r2SCAN predicts that orthorhombic Mg₃ZnTeSe₃ (space group No. 74) has a mean interatomic distance between selenium and its 6 nearest neighbouring atoms of 2.789 Å. PBE predicts that the neutral V(Si) defect in ε-FeSi-type NiSi (32-atom simulation cell) has an average outward displacement of the defect's nearest neighbors of 0.072 Å and a maximum change in position of a host atom of 0.112 Å. LDA predicts that the (100) surface of RhAuPb4 (space group I422) (7.0 Å film) (remark: doubtful: it includes the strain energy of another functional's geometry) has a surface energy of 0.72 J m⁻². PBE+D3(BJ) gives the Pb(Ga) defect (site 2 of 2) in trigonal InGaSe₂ (space group No. 156) (1 out of 8) (remark: doubtful: the moment doesn't fit the electron count, so bands are partly filled on this k-mesh) a computed HOMO-LUMO gap of 0.000 eV. PW91 gives monoclinic Al₅Sb₂As₃ (space group No. 8) (remark: doubtful: it includes the strain energy of another functional's geometry) a heat of formation of -0.38 eV per atom. revPBE gives cubic MoCoSi (space group No. 216) (remark: doubtful) a DOS within ~0.4 eV of EF of 1.126 states/eV per atom and a spin polarization around the Fermi energy of 7.67 %. PBEsol gives a (110) film of MgTaN2 (about 9 Å thick ({100} on the underlying cubic axes), with Zn for the outermost Mg) a DOS within ~0.2 eV of EF of 0.177 states/eV per atom. PBEsol predicts that the neutral Ge(Sn) defect in rhombohedral Li₂CdSnGe₂ (space group No. 160) (24-atom simulation cell) has a DOS within ~0.4 eV of EF of 0.203 states/eV per atom.